NpAmO5 in C2/c was studied in r²SCAN shifted to the HSE06 gap, where its refractive index at 589 nm for light polarized along b equals 2.52, its refractive index n for 589 nm light polarised at 21° to the c axis equals 2.67 and its refractive index for 589 nm light polarised at an angle of 47° to the a-axis equals 2.77.

NaMnPuCl6 in P-31c, No. 163 was studied in r²SCAN+U+rVV10 shifted to the HSE06 gap, where its n⊥c (λ = 589 nm) equals 1.73 and its nc(589 nm) equals 1.69.

Within r²SCAN+rVV10 shifted to the HSE06 gap, C14H15ClN4O in P-1, No. 2 is found to have a refractive index n for 589 nm light polarised at 26° to the c axis of 1.67, a refractive index for 589 nm light polarised at an angle of 35° to the a-axis of 1.85 and a RI at 589 nm (vibration direction 34° from b) of 1.99.

Y2(CN2)NCl in Cmmm was studied in r²SCAN shifted to the HSE06 gap, where its a-axis refractive index at 589 nm equals 2.19, its refractive index at 589 nm for light polarized along b equals 2.28 and its nc(589 nm) equals 2.13.

Within r²SCAN+rVV10 shifted to the HSE06 gap, AlWReO8 in P3m1 is found to have a n⊥c (λ = 589 nm) of 1.95 and a nc(589 nm) of 2.01.

Ca3GaP3 in Pnma, No. 62 was studied in r²SCAN shifted to the HSE06 gap, where its a-axis refractive index at 589 nm equals 3.32, its refractive index at 589 nm for light polarized along b equals 3.29 and its nc(589 nm) equals 3.31.

CrVO3 in P1, No. 1 was studied in r²SCAN+U shifted to the HSE06 gap, where its refractive index for 589 nm light polarised at an angle of 9° to the a-axis equals 2.40, its n(589 nm, E nearly ⊥ ac) equals 2.44 and its refractive index n for 589 nm light polarised at 4° to the c axis equals 2.49.

YPSe2S2 in P-1, No. 2 was studied in r²SCAN+rVV10 shifted to the HSE06 gap, where its refractive index n for 589 nm light polarised at 35° to the c axis equals 2.44, its RI at 589 nm (vibration direction 32° from b) equals 2.56 and its refractive index for 589 nm light polarised at an angle of 11° to the a-axis equals 2.67.

Within r²SCAN shifted to the HSE06 gap, indium fluoride in Pnma, No. 62 is found to have an a-axis refractive index at 589 nm of 1.62, a refractive index at 589 nm for light polarized along b of 1.59 and a nc(589 nm) of 1.58. When InF3 (R-3c) is measured, the refractive index is 1.449 (at 589 nm, in the basal plane) and the refractive index is 1.43 (at 589 nm, along c).

Within r²SCAN+rVV10 shifted to the HSE06 gap, CmOBr in P4/nmm, No. 129 is found to have a n⊥c (λ = 589 nm) of 2.16 and a nc(589 nm) of 2.09.

K2NHS2O7 in P2_1/c, No. 14 was studied in r²SCAN shifted to the HSE06 gap, where its a-axis refractive index at 589 nm equals 1.52, its n(589 nm, E ⊥ ab) equals 1.53 and its refractive index at 589 nm for light polarized along b equals 1.57.

CsAuBr2F in I4/mmm, No. 139 was studied in r²SCAN+rVV10 shifted to the HSE06 gap, where its n⊥c (λ = 589 nm) equals 0.75 and its nc(589 nm) equals 1.87.